Computed values

| formula | case | functional | remark | initial-state gallium 1s core-electron binding energy minus its mean value in the film without defects [eV] | initial-state contribution to the Ga 1s binding energy shift, referenced to the same atom with no defect present [eV] |
|---|---|---|---|---|---|
| InGaZnO4 quenched into the amorphous state at 270 K ps⁻¹ | Ga atom (bonded to 5 O; 3.23 Å from the defect) at interstitial H (charge -1; as H on metal; nearest metals Ga at 1.7 Å, Ga at 1.8 Å, Ga at 2.5 Å, In at 2.8 Å and Ga at 3.2 Å) | r2SCAN | not checked against measurements; a learned potential made the glass; usually not the lowest form at this charge; includes a lasting rearrangement of the glass; without the cell's charged background, about 0.2 eV higher per unit of positive charge; with the core hole its sign may differ | 0.06 | -0.11 |
| amorphous indium-gallium oxide (3:1 In:Ga) | Ga atom (bonded to 4 O; 3.48 Å from the defect) at an O vacancy holding one H (charge -1; as H on metal; the missing O was bonded to 1 In and 2 Ga; nearest metals Ga at 1.8 Å, In at 2.0 Å, Ga at 2.7 Å, Ga at 3.0 Å and Ga at 3.5 Å) | r2SCAN | not checked against measurements; a learned potential made the glass; it may ionize in a larger cell; metals trap two of the electrons, and in HSE06 such forms are almost never as stable as charge +1; without the cell's charged background, about 0.2 eV higher per unit of positive charge; with the core hole its sign may differ | 0.12 | 0.04 |
| amorphous indium-gallium oxide (1:5 In:Ga) | Ga atom (bonded to 4 O; to 5 O without the defect; 3.53 Å from the defect) at an O vacancy (charge +2; the missing O was bonded to 4 Ga; nearest metals Ga at 2.2 Å, Ga at 2.2 Å, Ga at 2.5 Å, Ga at 2.7 Å and Ga at 3.5 Å) | r2SCAN | not checked against measurements; a learned potential made the glass; without the cell's charged background, about 0.2 eV higher per unit of positive charge; with the core hole its sign may differ | 0.51 | 0.47 |
| amorphous indium-gallium oxide (2:1 In:Ga) | Ga atom (neighbours O at 1.83, 1.93, 2.03 and 2.11 Å; H at 1.62 Å; nearest metal In at 3.10 Å; 1.62 Å from the defect) at an O vacancy holding two H (charge 0; as two H on metals; the missing O was bonded to 3 In and 1 Ga; nearest metals Ga at 1.9 Å, In at 2.2 Å, In at 2.3 Å, In at 2.5 Å and In at 3.4 Å) | r2SCAN | not checked against measurements; a learned potential made the glass; with the core hole its sign may differ | -0.01 | 0.06 |
| amorphous gallium-zinc oxide (1:1 Ga:Zn) | Ga atom (bonded to 4 O; 4.00 Å from the defect) at an O vacancy (charge 0; the missing O was bonded to 1 Ga and 3 Zn; nearest metals Zn at 1.5 Å, Ga at 1.7 Å, Zn at 1.8 Å, Zn at 2.5 Å and Ga at 3.3 Å) | r2SCAN | not checked against measurements; a learned potential made the glass; with the core hole its sign may differ | 0.01 | -0.12 |
| non-crystalline Ga2O3 | Ga atom (bonded to 5 O; 3.58 Å from the defect) at interstitial H (charge -1; as a hydroxyl; nearest metals Ga at 2.3 Å, Ga at 2.5 Å, Ga at 2.6 Å, Ga at 2.9 Å and Ga at 3.2 Å) | r2SCAN | not checked against measurements; a learned potential made the glass; metals trap two of the electrons, and in HSE06 such forms are almost never as stable as charge +1; includes a lasting rearrangement of the glass; without the cell's charged background, about 0.2 eV higher per unit of positive charge; with the core hole its sign may differ | -0.37 | -0.59 |
| amorphous oxide with a metal composition of In:Ga:Zn = 1:1:2 | Ga atom (bonded to 4 O; 2.25 Å from the defect) at interstitial H (charge -1; as a hydroxyl; nearest metals Ga at 2.3 Å, Zn at 2.4 Å, Zn at 2.5 Å, Ga at 2.6 Å and In at 2.8 Å) | r2SCAN | not checked against measurements; a learned potential made the glass; metals trap two of the electrons, and in HSE06 such forms are almost never as stable as charge +1; includes a lasting rearrangement of the glass; without the cell's charged background, about 0.2 eV higher per unit of positive charge; with the core hole its sign may differ | 0.16 | 0.23 |
| amorphous oxide with a metal composition of In:Ga:Zn = 1:3:6 | Ga atom (bonded to 5 O; 3.73 Å from the defect) at an O vacancy holding one H (charge -1; as H on metal; the missing O was bonded to 2 Ga and 2 Zn; nearest metals Ga at 1.3 Å, Zn at 1.8 Å, Zn at 2.0 Å, Zn at 3.1 Å and Ga at 3.6 Å) | r2SCAN | not checked against measurements; a learned potential made the glass; metals trap two of the electrons, and in HSE06 such forms are almost never as stable as charge +1; includes a lasting rearrangement of the glass; without the cell's charged background, about 0.2 eV higher per unit of positive charge; with the core hole its sign may differ | 0.25 | -0.01 |
| amorphous oxide with a metal composition of In:Ga:Zn = 1:3:2 | Ga atom (bonded to 4 O; 2.70 Å from the defect) at interstitial H (charge -1; as H on metal; nearest metals In at 1.8 Å, Ga at 2.7 Å, Ga at 2.7 Å, Zn at 2.8 Å and Zn at 2.9 Å) | r2SCAN | not checked against measurements; a learned potential made the glass; usually not the lowest form at this charge; without the cell's charged background, about 0.2 eV higher per unit of positive charge; with the core hole its sign may differ | -0.28 | -0.10 |
| amorphous indium-gallium oxide (1:1 In:Ga) | Ga atom (bonded to 4 O; 3.48 Å from the defect) at an O vacancy holding one H (charge +1; as H on metal; the missing O was bonded to 2 In and 2 Ga; nearest metals In at 2.2 Å, Ga at 2.4 Å, Ga at 2.4 Å, In at 2.8 Å and Ga at 3.4 Å) | r2SCAN | not checked against measurements; a learned potential made the glass; without the cell's charged background, about 0.2 eV higher per unit of positive charge; with the core hole its sign may differ | 0.08 | -0.01 |
| amorphous gallium-zinc oxide (1:2 Ga:Zn) | Ga atom (bonded to 4 O; 3.95 Å from the defect) at interstitial H (charge +1; as a hydroxyl; nearest metals Ga at 2.4 Å, Zn at 2.5 Å, Zn at 2.5 Å, Zn at 2.6 Å and Zn at 2.8 Å) | r2SCAN | not checked against measurements; a learned potential made the glass; includes a lasting rearrangement of the glass; without the cell's charged background, about 0.2 eV higher per unit of positive charge; with the core hole its sign may differ | 0.19 | -0.01 |
| amorphous Ga-Zn oxide (Ga:Zn = 5:1) | Ga atom (bonded to 4 O; 3.60 Å from the defect) at interstitial H (charge -1; as H on metal; nearest metals Ga at 1.6 Å, Ga at 2.5 Å, Ga at 2.8 Å, Ga at 3.0 Å and Ga at 3.3 Å) | r2SCAN | not checked against measurements; a learned potential made the glass; usually not the lowest form at this charge; without the cell's charged background, about 0.2 eV higher per unit of positive charge; with the core hole its sign may differ | -0.24 | 0.03 |
| amorphous In-Ga-Zn oxide (In:Ga:Zn = 1:1:4) | Ga atom (bonded to 4 O; 3.26 Å from the defect) at an O vacancy holding two H (charge 0; as two H on metals; the missing O was bonded to 1 Ga and 2 Zn; nearest metals Zn at 1.8 Å, Zn at 1.9 Å, Ga at 2.4 Å, Zn at 3.3 Å and Ga at 3.3 Å) | r2SCAN | not checked against measurements; a learned potential made the glass; with the core hole its sign may differ | -0.01 | 0.05 |
| amorphous oxide with a metal composition of In:Ga:Zn = 2:3:1 | Ga atom (bonded to 5 O; 2.69 Å from the defect) at interstitial H (charge -1; as H on metal; nearest metals Zn at 1.6 Å, Ga at 2.6 Å, Ga at 2.7 Å, Ga at 3.1 Å and Ga at 3.1 Å) | r2SCAN | not checked against measurements; a learned potential made the glass; usually not the lowest form at this charge; without the cell's charged background, about 0.2 eV higher per unit of positive charge; with the core hole its sign may differ | -0.61 | -0.08 |
| amorphous In-Ga-Zn oxide (In:Ga:Zn = 2:1:1) | Ga atom (bonded to 4 O; 3.09 Å from the defect) at an O vacancy (charge +2; the missing O was bonded to 3 In and 1 Zn; nearest metals Zn at 2.1 Å, In at 2.2 Å, In at 2.8 Å, In at 2.9 Å and Ga at 3.1 Å) | r2SCAN | not checked against measurements; a learned potential made the glass; includes a lasting rearrangement of the glass; without the cell's charged background, about 0.2 eV higher per unit of positive charge; with the core hole its sign may differ | -0.20 | -0.37 |
| amorphous gallium-zinc oxide (2:1 Ga:Zn) | Ga atom (neighbours O at 1.82, 1.90 and 1.91 Å; H at 1.58 Å; nearest metal Ga at 3.23 Å; 1.58 Å from the defect) at an O vacancy holding two H (charge 0; as two H on metals; the missing O was bonded to 3 Ga; nearest metals Ga at 1.9 Å, Ga at 2.0 Å, Ga at 2.4 Å, Ga at 3.3 Å and Ga at 3.4 Å) | r2SCAN | not checked against measurements; a learned potential made the glass; with the core hole its sign may differ | 0.58 | -0.07 |
| amorphous oxide with a metal composition of In:Ga:Zn = 3:2:1 | Ga atom (bonded to 5 O; 2.24 Å from the defect) at an O vacancy (charge +2; the missing O was bonded to 2 In and 2 Ga; nearest metals In at 2.2 Å, Ga at 2.2 Å, Ga at 2.3 Å, In at 2.4 Å and In at 3.0 Å) | r2SCAN | not checked against measurements; a learned potential made the glass; includes a lasting rearrangement of the glass; without the cell's charged background, about 0.2 eV higher per unit of positive charge; with the core hole its sign may differ | 0.40 | -0.05 |
| amorphous In-Ga-Zn oxide (In:Ga:Zn = 2:2:1) | Ga atom (bonded to 4 O; 2.80 Å from the defect) at interstitial H (charge -1; as a hydroxyl; nearest metals Zn at 2.5 Å, Ga at 2.5 Å, In at 2.7 Å, Ga at 2.8 Å and Ga at 2.8 Å) | r2SCAN | not checked against measurements; a learned potential made the glass; metals trap two of the electrons, and in HSE06 such forms are almost never as stable as charge +1; without the cell's charged background, about 0.2 eV higher per unit of positive charge; with the core hole its sign may differ | -0.06 | -0.06 |
| amorphous In-Ga oxide (In:Ga = 1:2) | Ga atom (bonded to 4 O; 3.42 Å from the defect) at an O vacancy holding one H (charge -1; as H on metal; the missing O was bonded to 2 In and 1 Ga; nearest metals Ga at 1.5 Å, In at 2.0 Å, In at 2.4 Å, Ga at 3.0 Å and Ga at 3.4 Å) | r2SCAN | not checked against measurements; a learned potential made the glass; metals trap two of the electrons, and in HSE06 such forms are almost never as stable as charge +1; without the cell's charged background, about 0.2 eV higher per unit of positive charge; with the core hole its sign may differ | 0.20 | -0.06 |